PbGaI5 (P4/n)
functional: r2SCAN, averaged at 300 K
direction-averaged hole mass: 0.63 m_0

K₃TlF₄ (potassium thallium fluoride) (Pm3̄m)
functional: r2SCAN, averaged at 300 K
direction-averaged hole mass: 0.61 m_0

AgCuI₂ (silver copper iodide) (P4̄m2)
functional: r2SCAN+D4, averaged at 300 K
direction-averaged hole mass: 2.01 m_0

Ag₃AuBr₄ (silver gold bromide) (P4̄2m)
functional: r2SCAN, averaged at 300 K
direction-averaged hole mass: 1.21 m_0

γ-Pb₃V₂O₈
functional: r2SCAN, averaged at 300 K
direction-averaged hole mass: 1.96 m_0

Cu2HgSiS4 (Pmn21)
functional: a calculation of effective masses (r2SCAN on HSE06's structure, without spin-orbit coupling)
direction-averaged hole mass: 1.21 m_0
conduction-band density of states effective mass: 0.22 m_0
electron effective mass in the lightest direction: 0.19 m_0
heaviest principal electron mass: 0.34 m_0
vertical energy gap from the conduction band edge to the next band up: 0.61 eV
valence-band DOS effective mass: 1.48 m_0

ZrBr₂ (zirconium bromide) (R3m)
functional: r2SCAN, averaged at 300 K
direction-averaged hole mass: 0.68 m_0

AgNbS₂ (silver niobium sulfide) (P6₃/mmc)
functional: r2SCAN+rVV10, averaged at 300 K
direction-averaged hole mass: 1.44 m_0

LiHf₂N₃ (lithium hafnium nitride) (Cmcm)
functional: r2SCAN, averaged at 300 K
direction-averaged hole mass: 0.516 m_0

Cu₃VTe₃Se (R3m)
functional: r2SCAN, averaged at 300 K
direction-averaged hole mass: 0.483 m_0

cubic spinel Zn₂GeO₄
functional: r2SCAN, averaged at 300 K
direction-averaged hole mass: 2.31 m_0

Ag₂InAlTe₄ (silver indium aluminum telluride) (I4̄)
functional: r2SCAN+rVV10, averaged at 300 K
direction-averaged hole mass: 0.61 m_0

TlPb₂Nb₃O₁₀ (thallium lead niobium oxide) (Pmc2₁)
functional: r2SCAN, averaged at 300 K
direction-averaged hole mass: 0.85 m_0

TlFeSe2 (I-4m2)
functional: r2SCAN, averaged at 300 K
direction-averaged hole mass: 0.92 m_0

AlAsO₄ (I4̄)
functional: a calculation of effective masses (r2SCAN on HSE06's structure, without spin-orbit coupling)
direction-averaged hole mass: 10.35 m_0
conduction-band density of states effective mass: 0.56 m_0
electron effective mass in the lightest direction: 0.55 m_0
heaviest principal electron mass: 0.58 m_0
vertical energy gap from the conduction band edge to the next band up: 3.99 eV
valence-band DOS effective mass: 14.89 m_0

CsRbPb₂Br₆ (cesium rubidium lead bromide) (I4̄2m)
functional: r2SCAN+rVV10, averaged at 300 K
direction-averaged hole mass: 0.28 m_0

Mg2ZnTeO6 (P-1)
functional: r2SCAN, averaged at 300 K
direction-averaged hole mass: 3.68 m_0

Li₆Zr₂O₇ (lithium zirconium oxide) (C2/c)
functional: r2SCAN, averaged at 300 K
direction-averaged hole mass: 2.29 m_0

Cs₂Hg₃Se₄ (cesium mercury selenide) (C222)
functional: r2SCAN+rVV10, averaged at 300 K
direction-averaged hole mass: 0.53 m_0

Si₂AsH (Pnma)
functional: r2SCAN+D4, averaged at 300 K
direction-averaged hole mass: 1.22 m_0

KAgSe (potassium silver selenide) (P4/nmm)
functional: a calculation of effective masses (r2SCAN on HSE06's structure, without spin-orbit coupling)
direction-averaged hole mass: 0.95 m_0
conduction-band density of states effective mass: 0.19 m_0
electron effective mass in the lightest direction: 0.19 m_0
heaviest principal electron mass: 0.23 m_0
vertical energy gap from the conduction band edge to the next band up: 2.14 eV
valence-band DOS effective mass: 3.31 m_0

SrAl2As2 (R-3m)
functional: r2SCAN+rVV10, averaged at 300 K
direction-averaged hole mass: 0.20 m_0

Sr₂Cd₂As₃ (strontium cadmium arsenide) (C2/m)
functional: r2SCAN+rVV10, averaged at 300 K
direction-averaged hole mass: 0.38 m_0

SrSb2S4 (R-3m)
functional: r2SCAN+rVV10, averaged at 300 K
direction-averaged hole mass: 1.74 m_0

NaFeSe₂ (sodium iron selenide) (C2/c)
functional: r2SCAN+rVV10, averaged at 300 K
direction-averaged hole mass: 1.89 m_0

CuSnTaS₅ (copper tin tantalum sulfide) (P2₁/m)
functional: r2SCAN, averaged at 300 K
direction-averaged hole mass: 1.28 m_0

ScOCl (R3̄m)
functional: r2SCAN, averaged at 300 K
direction-averaged hole mass: 2.31 m_0

HfSb₂Se₅ (P3̄m1)
functional: r2SCAN+D4, averaged at 300 K
direction-averaged hole mass: 0.54 m_0

Ca3SnS4 (R3m)
functional: r2SCAN+rVV10, averaged at 300 K
direction-averaged hole mass: 0.05 m_0

BaPb2S3 (Pmmn)
functional: r2SCAN+rVV10, averaged at 300 K
direction-averaged hole mass: 0.49 m_0

LaTeCl (Pnma)
functional: a calculation of effective masses (r2SCAN on HSE06+D3's structure, without spin-orbit coupling)
direction-averaged hole mass: 0.86 m_0
conduction-band density of states effective mass: 0.51 m_0
electron effective mass in the lightest direction: 0.41 m_0
heaviest principal electron mass: 0.71 m_0
vertical energy gap from the conduction band edge to the next band up: 0.96 eV
valence-band DOS effective mass: 1.02 m_0

AlSbO4 (I41md)
functional: r2SCAN, averaged at 300 K
direction-averaged hole mass: 1.48 m_0